{"compound": "methylated amorphous SiO2 (a model of SiOCH), with 2.8 Si-CH3 and 1.4 OH per nm², carrying the product of O-H* + Ru(C6H6)(chd) → O-Ru(C6H6)(chd·H)*", "system": "reaction Ru(C6H6)(chd·H)* + H2 → RuH(C6H6)(chd·H)* + H* (with that H on an atom that held the fragment), 1.45 nm² cell, gas at 10 Pa", "method": "transition-state theory on HSE06-D3(BJ)//r2SCAN+rVV10", "remark": "not checked against measurements; a lower path may exist; one patch of a glass that a learned potential made; the slab may have a lower form; with estimated vibrations", "log10 of the first-order rate constant for reaction of the adsorbed species, in s⁻¹, at 250 °C": -1.6}
{"compound": "a-HfO2 (6.7 OH/nm²)", "system": "reaction O-[C3H9Si]* + Hf(NMe2)4 → O-Hf(NMe2)3* + [C3H9Si]NMe2 (Hf(NMe2)4 = tetrakis(dimethylamido)hafnium) at a full inhibitor layer of (dimethylamino)trimethylsilane (bound by SiMe3(NMe2) + H* → SiC3H9* + C2H7N; 2.5 per nm²), less one molecule per cell,, at a gas pressure of 10 Pa, in a 1.19 nm² simulation cell", "method": "transition-state theory on optB88-vdW//r2SCAN+rVV10", "remark": "not checked against measurements; from a constrained structure, not a true saddle; one patch of a glass that a learned potential made; other bonds change too; with estimated vibrations", "log10 of the first-order rate constant for reaction of the adsorbed species, in s⁻¹, at 250 °C": -8.3}
{"compound": "clean (0001) surface of ruthenium", "system": "reaction HfCp(NMe2)3 → Hf(C5H5)(NMe2)2* + NMe2* (HfCp(NMe2)3 = (cyclopentadienyl)tris(dimethylamido)hafnium) at a full inhibitor layer of CF3COOH (bound by CF3COOH → C2O2F3* + ½ H2; 6.3 per nm²), at a gas pressure of 10 Pa, in a 1.57 nm² simulation cell", "method": "transition-state theory on optB88-vdW//r2SCAN+rVV10", "remark": "not checked against measurements; a surface atom is drawn up, over an unknown barrier; from a constrained structure, not a true saddle; its electronic state is in doubt; the adsorbed precursor is ionized, so this holds only at about one per cell; the top may be a constrained point on the way into the layer; with estimated vibrations", "log10 of the first-order rate constant for reaction of the adsorbed species, in s⁻¹, at 250 °C": -51.8}
{"compound": "OH/NH-covered β-Si3N4(0001), with 6.0 OH nm⁻² and 6.0 NH nm⁻²", "system": "reaction O-H* + MoCp2H2 → O-MoH2(C5H5)* + CpH (MoCp2H2 = bis(cyclopentadienyl)dihydridomolybdenum), at a gas pressure of 10 Pa, in a 1.50 nm² simulation cell", "method": "transition-state theory on rev-vdW-DF2//r2SCAN+rVV10", "remark": "this method missed its lab check on sticking probabilities; the slab has a lower form", "log10 of the first-order rate constant for reaction of the adsorbed species, in s⁻¹, at 250 °C": -1.7}
{"compound": "clean (110) surface of molybdenum", "system": "reaction Ta(NMe2)5 → Ta(NMe2)4* + NMe2* (Ta(NMe2)5 = pentakis(dimethylamido)tantalum), at a gas pressure of 10 Pa, in a 1.12 nm² simulation cell", "method": "transition-state theory on rev-vdW-DF2//r2SCAN+rVV10", "remark": "this method missed its lab check on sticking probabilities; the adsorbed molecule has a nearly broken bond; the saddle covers only part of the step; with estimated vibrations", "log10 of the first-order rate constant for reaction of the adsorbed species, in s⁻¹, at 250 °C": 2.5}
{"compound": "wurtzite CoO(0001) with 5.7 bridging OH per nm² (a model of cobalt's native oxide)", "system": "reaction Ru(tmm)(CO)3 → Ru(tmm)(CO)2* + CO (Ru(tmm)(CO)3 = tricarbonyl(trimethylenemethane)ruthenium) at a full inhibitor layer of acetylacetone (enol) (bound by Hacac + OH* → C5H7O2* + H2O; 2.8 per nm²), 1.40 nm² cell, gas at 10 Pa", "method": "transition-state theory on rev-vdW-DF2//r2SCAN+rVV10", "remark": "not checked against measurements; a higher saddle may lie on the way; this method nearly closes the oxide's gap; with estimated vibrations", "log10 of the first-order rate constant for reaction of the adsorbed species, in s⁻¹, at 250 °C": -13.2}
{"compound": "bare W(110)", "system": "reaction Hf(OtBu)4 → Hf(OtBu)3* + OtBu* (Hf(OtBu)4 = tetrakis(tert-butoxo)hafnium) at a full inhibitor layer of butylphosphonic acid (bound by BuPO3H2 → PC4H10O3* + ½ H2; 5.4 per nm²), less one molecule per cell,, 1.48 nm² cell, gas at 10 Pa", "method": "transition-state theory on rev-vdW-DF2//r2SCAN+rVV10", "remark": "not checked against measurements; a surface atom is drawn up, over an unknown barrier; from a constrained structure, not a true saddle; the inhibitors move aside, over an unknown barrier; the reference layer relaxed to a lower form; with estimated vibrations", "log10 of the first-order rate constant for reaction of the adsorbed species, in s⁻¹, at 250 °C": -92.7}
{"compound": "a-TiO2 (4.1 OH/nm²)", "system": "reaction O-H* + Hf(NMe2)4 → O-Hf(NMe2)3* + HNMe2 (Hf(NMe2)4 = tetrakis(dimethylamido)hafnium) at a full inhibitor layer of ethanol (bound by EtOH + OH* → C2H5O* + H2O; 4.1 per nm²), less one molecule per cell,, at a gas pressure of 10 Pa, in a 1.46 nm² simulation cell", "method": "transition-state theory on HSE06-D3(BJ)//r2SCAN+rVV10", "remark": "not checked against measurements; one patch of a glass that a learned potential made; with estimated vibrations", "log10 of the first-order rate constant for reaction of the adsorbed species, in s⁻¹, at 250 °C": 1.0}
{"compound": "hydroxylated monoclinic ZrO2(-111), with 4.5 bridging OH per nm²", "system": "reaction C4H12NSi* + H2O → C4H13NOSi + H* at a full inhibitor layer of bis(dimethylamino)dimethylsilane (bound by SiMe2(NMe2)2 + H* → SiC4H12N* + C2H7N; 2.3 per nm²), 1.33 nm² cell, gas at 10 Pa", "method": "transition-state theory on optB88-vdW//r2SCAN+rVV10", "remark": "r2SCAN+rVV10 missed its lab check on layers' densities and losses; a higher saddle may lie on the way; with estimated vibrations", "log10 of the first-order rate constant for reaction of the adsorbed species, in s⁻¹, at 250 °C": -0.8}
{"compound": "a-Ta2O5 (4.7 OH/nm²)", "system": "reaction Hacac → acac* + H* (by O-H scission; Hacac = acetylacetone (enol)), at a gas pressure of 10 Pa, in a 1.27 nm² simulation cell", "method": "transition-state theory on optB88-vdW//r2SCAN+rVV10", "remark": "r2SCAN+rVV10 missed its lab check on sticking probabilities; one patch of a glass that a learned potential made; the slab has a lower form; with estimated vibrations", "log10 of the first-order rate constant for reaction of the adsorbed species, in s⁻¹, at 250 °C": 11.1}
{"compound": "Si(100)-2×1:H, with a single H on every dimer atom", "system": "reaction Si-H* + Hf(MeCp)2Me(OMe) → Si-Me* + HfH(MeCp)2(OMe) (Hf(MeCp)2Me(OMe) = methoxo(methyl)bis(methylcyclopentadienyl)hafnium), at a gas pressure of 10 Pa, in a 1.18 nm² simulation cell", "method": "transition-state theory on rev-vdW-DF2//r2SCAN+rVV10", "remark": "this method missed its lab check on sticking probabilities; with estimated vibrations", "log10 of the first-order rate constant for reaction of the adsorbed species, in s⁻¹, at 250 °C": -1.5}
{"compound": "a-Al2O3 (7.2 OH/nm²)", "system": "reaction O-[C3H9Si]* + MoO2Cl2 → O-MoO2Cl* + [C3H9Si]Cl at a full inhibitor layer of (diethylamino)trimethylsilane (bound by SiMe3(NEt2) + H* → SiC3H9* + C4H11N; 2.7 per nm²), less one molecule per cell,, at a gas pressure of 10 Pa, in a 1.11 nm² simulation cell", "method": "transition-state theory on HSE06-D3(BJ)//r2SCAN+rVV10", "remark": "not checked against measurements; one patch of a glass that a learned potential made; the slab has a lower form; with estimated vibrations", "log10 of the first-order rate constant for reaction of the adsorbed species, in s⁻¹, at 400 °C": 1.3}